crystal	symmetry	system	theory	remark	result
copper	Fm-3m	(111) cleavage through a layer of substitutional V on Cu sites, V coverage 4.52 atoms nm⁻² or 1 per 4 primitive 1×1 cells, no net cell charge, cleavage through a 2.06 Å interlayer gap	PBEsol on rescaled r2SCAN geometries	the same calculation in r2SCAN missed its lab check	change in relaxed work of separation per V atom (bulk-to-surface segregation energy, negative if embrittling) 0.17 eV; relative shift of the relaxed separation work from the pure-crystal value 3.7 %
unsupported 8-cation-layer (010) slab cleaved from ferroelectric o-HfO2 (Pca21)	-	polar axis along c, 2 H2O adsorbed on each surface per 26 Å² cell	one-shot HSE06 on r2SCAN+rVV10 orbitals and geometries	this method missed its lab check; sensitive to the arrangement of H; the k-mesh can miss a band edge	ionisation energy from the bulk band edge (mean of both faces) 8.02 eV
bare (111)-oriented platinum surface	-	ordered monolayer of the thiol C12H10S (R-SH → RS* + ½ H2, R = biphenyl-4-yl), 2-molecule cell, 5 molecules/nm²	optB88-vdW on rev-vdW-DF2 geometries	not checked against measurements	per-molecule reaction energy ΔEr (from the uncoated surface and gaseous reactant, ΔEr < 0 favorable) -1.86 eV
the gas-phase reaction Al(acac)I2 → Al(acac)I + I	-	acac: acetylacetonate	a collision-limit estimate on ωB97M-V//PBE0-D3(BJ) with Lindemann falloff	not checked against measurements	log10 of an upper bound on the rate constant in s⁻¹ at 300 °C, in 100 Pa of N2 -16.0
gas-phase dissociative electron attachment e⁻ + RhCp(C2H4)(CO) → Rh(C2H4)(CO) + Cp⁻	-	-	ωB97M-V//ωB97X-D3(BJ)	not checked against measurements	thermochemical threshold at 0 K 1.73 eV
amorphous InGaZnO_x (In/Ga/Zn molar ratio 3/1/2)	-	O atom (of a hydroxyl; neighbours Zn at 1.94 Å (which has 4 O), In at 2.13 Å (6 O), In at 2.31 Å (5 O); H at 1.046 Å; 1.05 Å from the defect) at interstitial H (charge +1; as a hydroxyl; nearest metals Zn at 2.3 Å, Zn at 2.4 Å, In at 2.6 Å, In at 2.6 Å and In at 2.8 Å), 1 eV line broadening, absolute energy scale set by the measured peak of ZnO	LAK with a full core hole on r2SCAN geometries	not checked against measurements; a learned potential made the glass	O K-edge absorption cross section at the 1st of 2 peaks 0.76 Mb; oxygen K-edge photoabsorption cross section at peak 2 of 2 1.70 Mb
gaseous SeOF	-	name: fluorooxoselenium	ωB97M-V//ωB97X-D3(BJ)	-	weight of Se-centered 4p orbitals in the vertical-ionization hole orbital 58 %; weight of O-centered 2p orbitals in the vertical-ionization hole orbital 34 %; weight of F-centered 2p orbitals in the vertical-ionization hole orbital 6 %; √⟨r²⟩ of the orbital emptied upon vertical ionization 1.5 Å
calcium disilicide	R-3m	Si_i defect	RPBE + dilute-defect thermodynamics	not checked against measurements	low-T effective defect formation energy, E_f^eff, for the on-stoichiometry crystal 2.09 eV